Q: What does DFT-r2SCAN give for a complex of a hydrogen interstitial and the gallium vacancy in monoclinic indium gallium zinc oxide (space group P2/m) (host with row-type Ga–Zn order, defect in charge state q = -2)?
A: The Q_Zn (Bader, single atom at r = 3.2 Å from the defect centre) is 1.35 e, the Q_Zn (Bader, single atom at r = 3.3 Å from the defect centre) is 1.34 e, the Q_In (Bader, single atom at r = 3.4 Å from the defect centre) is 1.92 e, the 2-atom average of the O net atomic charge (Bader) at 3.6 Å from the defect center is -1.29 e, the 2-atom average of the Zn net atomic charge (Bader) at 3.7 Å from the defect center is 1.32 e and the 2-atom average of the O net atomic charge (Bader) at 4.1 Å from the defect center is -1.32 e.

Task: estimate the r²SCAN+rVV10 result for the reaction O-H* + HfCpCl3 → O-HfCl3* + CpH (HfCpCl3 = trichloro(cyclopentadienyl)hafnium) at a full inhibitor layer of acetic acid (bound by AcOH + OH* → C2H3O2* + H2O; 3.4 per nm²), less one molecule per cell, on amorphous SiO2 with 4.1 OH per nm² (1.45 nm² cell) (remark: one patch of a glass that a learned potential made; the slab has a lower form).
Answer: H–C distance of the forming or breaking bond in the activated complex 1.39 Å, Hf–O distance of the forming or breaking bond in the activated complex 2.14 Å, O–H distance of the forming or breaking bond in the activated complex 1.26 Å, shortest reacting Hf–C distance at the TS (of 5) 2.55 Å and longest reacting Hf–C distance at the TS (of 5) 3.58 Å